DFT (r2SCAN) gives CuNb2O6 (C2) an electron mass (at 3° from the normal to the ab plane) of 4.3 m_e, an electron mass (at 3° from a) of 18 m_e and an electron mass (along b) of 38 m_e.

r2SCAN+U gives Li2UBr6 (C2/m) an electron density of states mass of 8.1 m_e, an effective density of conduction states at 300 K of 5.8e+20 per cm³, a distance to the next conduction band of its spin of 0.00 eV, a distance to the conduction bottom of the other spin of 1.01 eV, a hole mass of 5.9 m_e and a hole density of states mass of 5.1 m_e.

r2SCAN+rVV10 shifted to the HSE06 gap gives C₄H₁₂O₃Si (P2₁/c) a refractive index at 589 nm (along b) of 1.56, a refractive index at 589 nm (at 27° from a) of 1.57 and a refractive index at 589 nm (at 18° from c) of 1.59.

r2SCAN+rVV10 gives Sb₂Te₂Se (R3m) a hole mass (in the ab plane) of 0.23 m_e and a hole mass (along c) of 0.52 m_e.

r2SCAN+rVV10 shifted to the HSE06 gap gives Cs₃AuS₂ (R3̄c) a refractive index at 589 nm (across c) of 1.93 and a refractive index at 589 nm (along c) of 2.22.

DFT (r2SCAN) gives Rh₂PtIn (I4/mmm) a states at Fermi level with spin-orbit coupling of 1.21 per eV per atom.

DFT (r2SCAN) predicts that ScIr2In (P4/mmm) has a bulk modulus of 191 GPa.

DFT (r2SCAN) predicts that Nb2AlB6 (P6/mmm) has a unscreened plasma energy of free electrons of 5.67 eV, a least unscreened plasma energy over polarisations of 4.96 eV, a sunlight absorbed by an opaque piece of 41 %, a daylight through a 10 nm film of 20 %, a width of hyperbolic range of 0.00 eV and a mean interband ε2 from 800 to 2500 nm of 23.

DFT (r2SCAN) gives ZrPd₁₅In₄ (P4/mmm) a mean Bader charge (Zr) of 1.83 e, a mean Bader charge (Pd) of -0.35 e and a mean Bader charge (In) of 0.84 e.

DFT (r2SCAN) gives La₂PtCu₅ (Cmcm) a wavelength (dip in reflectance) of 520 nm and a reflectance (dip in reflectance) of 46 %.

DFT (r2SCAN) predicts that SrHfGeO₅ (C2/c) has a bulk modulus of 112 GPa.

r2SCAN shifted to the HSE06 gap gives DyMoB4 (Pbam) a refractive index at long wavelengths of 5.39, an electronic permittivity of 29.1, a refractive index at 589 nm of 3.87, a birefringence at long wavelengths of 0.515, a birefringence at 589 nm of 0.281 and an onset of direct absorption at 1 per μm of 0.63 eV.